HfTiN2 (space group R-3m), (10-14) surface plane, HfTiN2-terminated, with HfTiN2 beneath | DFT (r2SCAN) | surface energy 1.6 J/m²
La3Ni2B2N3 (space group I4/mmm), (1 1 0) surface plane, terminated by half a layer of Ni, with La3B2N3 beneath | DFT (r2SCAN) | surface energy 1.1 J/m²
monoclinic praseodymium scandium borate, (1 0 -2) surface plane, terminated by half a layer of B4O12, with PrSc3 beneath | DFT (r2SCAN) | surface energy 1.4 J/m²
La6P2Se3S (space group C2/m), (1 0 0) surface plane, La2PSe-terminated, with La2SeS beneath | r2SCAN+rVV10 | surface energy 0.8 J/m²
BaHf2F11 (space group Ibam), (0 1 0) surface plane, terminated by half a layer of BaF, with 2 F beneath | DFT (r2SCAN) | surface energy 0.3 J/m²
chalcopyrite zinc silicon arsenide (space group I-42d), (1 0 1) surface plane, terminated by half a layer of As, with Zn beneath | DFT (r2SCAN) | surface energy 0.8 J/m²
θ-copper dialuminide, (1 0 0) surface plane, terminated by half a layer of Cu, with Al beneath | DFT (r2SCAN) | surface energy 1.5 J/m²
Y6RhTe2 (space group Pnma), (1 0 1) surface plane, Y-terminated, with half a layer of Y, Rh, Y, Te and Y beneath | r2SCAN+rVV10 | surface energy 1.1 J/m²
La2TeF4 (space group R-3m), (10-11) surface plane, F-terminated, with La beneath | DFT (r2SCAN) | surface energy 0.6 J/m²
LaNiB3O7 (space group Cmme), (110) surface, ending in half a plane of BO over O | r2SCAN+U | surface energy 1.5 J/m²
ThCr2Si2-type SrPd2Sb2, (1 0 3) surface plane, Pd-terminated, with Sb beneath | DFT (r2SCAN) | surface energy 0.5 J/m²
Mg3Cu2Zn2P4 (space group P-3m1), (10-11) surface plane, Mg-terminated, with Cu, P and P beneath | DFT (r2SCAN) | surface energy 1.0 J/m²